First-principles data

| Crystal | Case | Functional | Remark | d_min(Ru_molecule–H_inhibitor) [Å] | Height of the precursor's Ru relative to the undisturbed layer's topmost non-H atom [Å] | q_Bader of the adsorbed molecule [e] |
|---|---|---|---|---|---|---|
| Cu (100), bare | bis(ethylcyclopentadienyl)ruthenium adsorbed on a full inhibitor layer of butanethiol (bound by BuSH → C4H9S* + ½ H2; 5.9 per nm²), 1.01 nm² cell | r²SCAN+rVV10 | crowded by its periodic images | 3.01 | 3.3 | 0.02 |